Calculated properties

hybrid DFT (HSE06) run on SrCaNi4F12 (space group C2/m) finished: largest spin moment on one atom = 1.791 μB
OFR2 run on NbFeGe2 (space group Pmmn), spins up-up-down-down finished: largest spin moment on one atom = 2.317 μB, energy relative to the parallel start = 181.4 meV per Fe atom
r2SCAN+SOC run on Li2BaCrO4 (space group I-42m), spins up-up-down-down finished: largest spin moment on one atom = 1.815 μB, largest orbital moment on one atom, in size = 0.028 μB, energy relative to the parallel start = -0.294 meV per Cr atom
DFT (r2SCAN) run on CuFeF4 (space group Pbcn) finished: largest spin moment on one atom = 3.860 μB